Q: What does HSE give for Sn3S5Se (P3m1)?
A: The calculated largest spacing between adjacent energy levels near the Fermi level is 1.500 eV and the calculated E_LUMO − E_HOMO is 1.500 eV.

Q: What does GGA-PBE give for Hf(Ta) (site 2 of 2) in rhombohedral Ta4NbC5 (R-3m) (8.33% Hf)?
A: The mean density of states in a window of roughly ±0.4 eV centred on E_F is 0.314 states/eV per atom.